Calculated properties

r2SCAN gives the (110) facet of Ti3NbFe2 (P4/mmm) (10.4 Å film) an electronic density of states near the Fermi level (within about 0.2 eV) of 0.732 states/eV per atom.
rev-vdW-DF2 predicts that the (001) facet of Pd2Te (I4/mmm) (8.2 Å film) has an electronic density of states near the Fermi level (within about 0.2 eV) of 0.652 states/eV per atom.
HSE06 predicts that the (001) surface of orthorhombic CsO4I (Pnma) (21.6 Å film) has an electron affinity (EA) of 3.78 eV.
r2SCAN predicts that Sn substituting for Pd in Pd2In3 (P-3m1) (1 in 12) (remark: doubtful) has an electronic density of states near the Fermi level (within about 0.4 eV) of 0.239 states/eV per atom.
LDA predicts that the (100) facet of CaCo2SiP (I4mm) (7.6 Å film) has an electronic density of states near the Fermi level (within about 0.2 eV) of 0.771 states/eV per atom.
SOGGA gives substitutional phosphorus on the carbon site in LaPt2B2C (I4/mmm) (1 in 5) (remark: doubtful: it includes the strain energy of another functional's geometry) a substitutional energy of 0.66 eV.
PBEsol predicts that AgSnSiP3 (P1) has an arithmetic mean of the Voigt and Reuss shear moduli of 33.30 GPa, an isotropic Young's modulus in the Voigt–Reuss–Hill (VRH) scheme of 87.51 GPa, a Poisson's ratio νH in the Hill approximation of 0.314, a polycrystalline longitudinal sound velocity of 5.249 km/s, an aggregate shear-wave velocity VS of 2.733 km/s and an elastic Debye temperature θD of 327.0 K.
AM05 gives Rh2Ga2Ge (P-3m1) an electronic density of states near the Fermi level (within about 0.2 eV) of 0.530 states/eV per atom.
PBEsol gives the (010) facet of ZrTa5C6 (Cmmm) (13.4 Å film) a specific surface energy of 1.82 J/m².
HSE06 gives the (110) facet of HfTaW2Si2 (Fmm2) (8.7 Å film) a work function of 4.04 eV.
r2SCAN predicts that the (11-20) surface of InAu2Sb (R-3m) (8.3 Å film) has an electronic density of states near the Fermi level (within about 0.2 eV) of 0.418 states/eV per atom.
PBEsol gives MgCd3S2Te2 (Cm) (remark: without LO-TO splitting) a highest optical phonon frequency at Γ of 332 cm-1.
r2SCAN gives RuCo4NiCu2 (Immm) a formation energy from the elements of 0.13 eV atom⁻¹.
HSE06 predicts that substitutional titanium on the molybdenum site in Ta4Mo2RuCo (R-3m) (1 in 8) has a substitutional energy of 0.99 eV.
r2SCAN+D3(BJ) predicts that a neutral platinum-site vacancy (site 3 of 5) in PtSeTe (P3m1) (45-atom cell) has an electronic density of states near the Fermi level (within about 0.4 eV) of 0.354 states/eV per atom.
HSE06 gives substitutional antimony on the sulfur site (site 3 of 4) in Cd4HgS4Te (Cm) (1 in 12) a calculated largest gap near EF of 0.865 eV and a calculated occupied-unoccupied gap of 0.000 eV.
SevenNet-l3i5 (machine-learned potential) predicts that Sc4CS3 (I4/mmm) has a second-order elastic constant C44 of 50.58 GPa, a Poisson's ratio νH in the Hill approximation of 0.245, a polycrystalline longitudinal sound velocity of 7.212 km/s, an aggregate shear-wave velocity VS of 4.189 km/s and an elastic Debye temperature θD of 541.7 K.
HSE06 predicts that substitutional titanium on the cadmium site in zinc-blende CdS (1 in 16) has a calculated largest gap near EF of 1.787 eV and a calculated occupied-unoccupied gap of 0.471 eV. In experiments on undoped CdS (zincblende, F-43m), the band gap is 2.4 eV (300 K, direct).
HISS predicts that a (001) surface slab of YCoAl2 (about 14 Å thick, with Ga for the outermost Al) has a calculated energy band gap of 0.00 eV.
r2SCAN predicts that CaInVF6 (P312) has a largest local spin magnetic moment μ_spin of 1.649 μ_B.
r2SCAN+SOC predicts that a neutral sulfur-on-germanium antisite in Y8Ge3PS4 (R-3m) (32-atom cell) has an electronic density of states near the Fermi level (within about 0.4 eV) of 0.231 states/eV per atom.
TASK gives substitutional lithium on the ruthenium site in B20 RuGe (6.25% Li) a calculated occupied-unoccupied gap of 0.000 eV.
r2SCAN gives a neutral C interstitial in Sr3MgY3S8 (R-3m) (30-atom cell) a maximum displacement of a host atom from its unrelaxed position of 1.214 angstrom.
PBEsol gives a neutral aluminum-on-niobium antisite (next to 1 Al, 8 Co and 5 Nb) in NbRuCoAl (P4mm) (48-atom cell) (remark: not the ground state) an electronic density of states near the Fermi level (within about 0.4 eV) of 0.638 states/eV per atom, a spin polarisation of the electronic states near the Fermi level of 4.47 %, a net μ_spin per cell of 5.931 μ_B and a largest local spin magnetic moment μ_spin of 1.250 μ_B.